Relaxed structures from a DFT study of the reaction MoCl5* → MoCl4* + Cl* on Si-terminated Mo3Si(110) precovered with 14.8 H per nm²

They can include metastable forms and reference structures, such as a clean host or a free molecule. Learned potentials proposed many of the starting structures, and made any amorphous part.

A slab (H20Mo48Si24), relaxed in rev-vdW-DF2 with the first 32 atoms held:
92
Lattice="11.9807 0 0 -3.9936 11.2955 0 0 0 25" pbc="T T F"
Si 5.99 0 6
Si 9.984 1.412 6
Si 1.997 2.824 6
Si 5.99 4.236 6
Si -1.997 5.648 6
Si 1.997 7.06 6
Si 5.99 8.472 6
Si -1.997 9.884 6
Mo 0.499 0.706 6.865
Mo 3.494 0.706 6.865
Mo -0.499 3.53 6.865
Mo 8.486 3.53 6.865
Mo 4.493 6.354 6.865
Mo 7.488 6.354 6.865
Mo 0.499 9.178 6.865
Mo 3.494 9.178 6.865
Mo 7.987 0.706 7.729
Mo 5.99 2.118 7.729
Mo 3.994 3.53 7.729
Mo 1.997 4.942 7.729
Mo 0 6.354 7.729
Mo -1.997 7.766 7.729
Mo 7.987 9.178 7.729
Mo 5.99 10.589 7.729
Mo 1.498 2.118 8.594
Mo 10.483 2.118 8.594
Mo 6.489 4.942 8.594
Mo 9.485 4.942 8.594
Mo 2.496 7.766 8.594
Mo 5.491 7.766 8.594
Mo -1.498 10.589 8.594
Mo 1.498 10.589 8.594
Si 0.004 0.014 9.424
Si 3.993 1.405 9.407
Si 7.992 2.838 9.431
Si -0.007 4.226 9.405
Si 8 7.067 9.409
Si 3.988 9.89 9.423
Si 3.997 5.633 9.48
Si -0.006 8.463 9.469
Mo 9.388 0.661 10.312
Mo 6.536 0.814 10.314
Mo 5.462 3.457 10.321
Mo 2.541 3.576 10.34
Mo 1.466 6.292 10.287
Mo -1.463 6.406 10.333
Mo 6.56 9.259 10.295
Mo -2.507 9.12 10.354
Mo 1.978 0.707 11.113
Mo -0.012 2.107 11.129
Mo 9.971 3.53 11.141
Mo 8.002 4.956 11.126
Mo 6.017 6.392 11.134
Mo 4.016 7.794 11.123
Mo 2.009 9.203 11.112
Mo 0.004 10.605 11.134
Mo 4.363 1.923 12.127
Mo 0.377 4.754 12.063
Mo 8.381 7.631 12.148
Mo 4.401 10.493 12.101
Mo 7.489 10.698 12.062
Mo 3.58 5.064 12.276
Mo -0.375 7.857 12.254
Mo 7.584 2.273 12.351
H 0.715 0.905 12.501
H 4.668 6.607 12.535
H 3.277 8.887 12.537
H 0.662 9.407 12.543
H 3.226 0.405 12.558
H -0.676 3.237 12.567
H 8.713 3.842 12.568
H 7.333 6.033 12.583
Si 1.875 6.841 12.637
Si 6.105 0.159 12.714
Si 9.866 1.262 12.713
Si 5.829 4.06 12.654
Si 6.095 8.643 12.727
Si 2.084 2.968 12.908
Si -1.858 5.775 12.906
Si -2.088 9.619 12.853
H 6.869 3.321 13.73
H 4.703 4.707 13.736
H 2.851 6.018 13.729
H 0.768 7.521 13.701
H 4.359 2.099 13.843
H 0.448 4.854 13.784
H -0.96 8.48 13.784
H 8.621 7.809 13.852
H 7.677 1.857 14.012
H -2.204 10.379 14.143
H 1.705 2.432 14.255
H 9.736 5.292 14.272
